According to r2SCAN, the 99Ru Mössbauer effect in Nb₂Ru₅B₂Sb (space group P4/mbm, tetragonal) has a mean isomer shift against Ru metal of -0.29 mm/s.